Compound; Space group; Functional; Result
Ca8As5S; I-4, no. 82; r2SCAN+rVV10; "Ca 3d PDOS at EF (states/eV/Ca atom) 0.18; As 4s PDOS at EF (states/eV/As atom) 0.003; As 4p PDOS at EF (states/eV/As atom) 0.96; S 3p PDOS at EF (states/eV/S atom) 0.074"
CaCo5P3; Cmcm, no. 63; r²SCAN; "Ca 3d PDOS at EF (states/eV/Ca atom) 0.10; Co 3d PDOS at EF (states/eV/Co atom) 0.50; P 3p PDOS at EF (states/eV/P atom) 0.10"